Simulation summary

trigonal AlBNSb (P3m1, No. 156) | rVV10 (remark: doubtful: it includes the strain energy of another functional's geometry) | ΔE<sub>f</sub>: 0.3 eV atom⁻¹
trigonal VS<sub>2</sub> (P-3m1, No. 164) | PBE+D3(BJ) | DOS near E<sub>F</sub> (about ±0.2 eV): 0.685 states/eV per atom | average band velocity magnitude at E<sub>F</sub>: 3.406 10⁵ m/s